DFT results

With HSE06 hybrid DFT, we obtain for Mg2LaAs2 (P-3m1) a bulk modulus of 66 GPa.
Calculations on CsI2K2ORb (#107) with DFT-LDA yield a bulk modulus of 18 GPa.
With HISS+SOC, we obtain for CoLa3Sn (#221) a bulk modulus of 54 GPa.
With DFT (PBEsol), we obtain for CaAgP (P63/mmc) a bulk modulus of 70 GPa.
With PET-OMat-S (machine-learned potential), we obtain for GaInNi4Ti6 (#139) a bulk modulus of 122 GPa.
Calculations on C5NbVW3 (#156) with DFT (PBEsol) yield a bulk modulus of 356 GPa.
Calculations on MoSi2-type Al2Fe (#139) with PET-OMAD-S (machine-learned potential) yield a bulk modulus of 147 GPa.
Calculations on Rb2YScSe2S2 (P2/m) with SevenNet-0 (machine-learned potential) yield a bulk modulus of 40 GPa.
With r2SCAN meta-GGA, we obtain for AgLaOS (#67) a bulk modulus of 78 GPa.
With DFT (PBEsol), we obtain for As2Cs3Cu3 (#166) a bulk modulus of 23 GPa.
With SG4, we obtain for AsO6PbPt (#149) a bulk modulus of 97 GPa.
With DFT (PBEsol), we obtain for CoPt5 (#189) a bulk modulus of 269 GPa.
With PET-OMAD-S (machine-learned potential), we obtain for LiSnY2 (#123) a bulk modulus of 49 GPa.
Calculations on C2NNbZr2 (#164) with DFT (PBEsol) yield a bulk modulus of 271 GPa.
With HSE06 hybrid DFT, we obtain for BaSrTa2O6 (P4/mmm) a bulk modulus of 200 GPa.
Calculations on HfScZr2 (#65) with DFT (PBEsol) yield a bulk modulus of 89 GPa.
Calculations on HfK2SnTe4 (#10) with DFT (PBEsol) yield a bulk modulus of 30 GPa.
Calculations on FeCo3S4 (I-42m) with rVV10 yield a bulk modulus of 50 GPa.
Calculations on InTe-II with r2SCAN meta-GGA yield a bulk modulus of 46 GPa. Experiment gives it a bulk modulus of 69.7 GPa (6-coordinate).
Calculations on Ga4InP3Sb2 (#160) with DFT (PBEsol) yield a bulk modulus of 64 GPa.
With DFT (PBEsol), we obtain for AsCdGaSe (#160) a bulk modulus of 60 GPa.
With DFT (PBEsol), we obtain for CrCu5 (#123) (remark: not the ground state; doubtful) a bulk modulus of 186 GPa.
With DFT (PBEsol), we obtain for La2NNiPt (#123) a bulk modulus of 117 GPa.
With HSE06 hybrid DFT, we obtain for Sr3MgN (Pm-3m) a bulk modulus of 34 GPa.